r2SCAN meta-GGA predicts that Rb₄HClBr₂ [P2/m] has a bulk elastic modulus of 14 GPa.
rev-vdW-DF2 predicts that ZrTeSe2 [Pm] has a cell volume per atom of 25.4 Å³ per atom.
r2SCAN meta-GGA gives Sc6Sn2S [P-3m1] a D(E) averaged from about 0.2 eV below to about 0.2 eV above E_F of 0.931 states/eV per atom.
OFR2 gives C₁₂H₁₀Br₂CdN₂O₄ [P1̄] (remark: doubtful) a CBM effective mass of 7.25 m_e.
r2SCAN meta-GGA gives YAl₂Hf₃C₅N [P1] a cell volume per atom of 12.8 Å³ per atom.
vdW-DF-C09 gives Sn₂GeTe₆ [R3̄] a formation energy per atom of -0.13 eV/atom.
HSE06 hybrid DFT gives Cs₂InCl₅ [P4/mmm] a cell volume per atom of 37.3 Å³ per atom.
HSE06 hybrid DFT predicts that Mn₃Al₂Si [Cmmm] (lattice fixed to that of Mn₃Al₂Ge) has a D(E) averaged from about 0.2 eV below to about 0.2 eV above E_F of 0.425 states/eV per atom, a spin polarization near the Fermi level of -46.15 % and a highest spin magnetic moment among all atomic sites of 3.413 μ_B.
SevenNet-0 (machine-learned potential) gives V₂MoGe [Ama2] a bulk elastic modulus of 197 GPa.
r2SCAN meta-GGA gives PbHgSe₂ [P4/mmm] a cell volume per atom of 27.0 Å³ per atom.
r2SCAN meta-GGA predicts that TiMo₂SiN₂ [P4mm] has a formation energy per atom of -0.29 eV/atom.
mBEEF gives Sr₂Pd₄As₃ [I4̄m2] (at 4 GPa) a D(E) averaged from about 0.2 eV below to about 0.2 eV above E_F of 0.357 states/eV per atom.
DFT-LDA predicts that LaV₂B₂ [I4/mmm] has a cell volume per atom of 14.5 Å³ per atom.
vdW-DF2 gives PdCuSb₄ [P4/mmm] a D(E) averaged from about 0.2 eV below to about 0.2 eV above E_F of 0.420 states/eV per atom.
EAM (force field) gives TaMoCo₅Pt [P1] a cell volume per atom of 12.7 Å³ per atom.
r2SCAN+SOC predicts that ScAg₅As [P4/mmm] (under biaxial strain of +1% in the (001) plane) has a D(E) averaged from about 0.2 eV below to about 0.2 eV above E_F of 0.483 states/eV per atom, a strain-induced change in total energy of 1.033 meV/atom and a mean in-plane stress (negative in compression) of 0.722 GPa.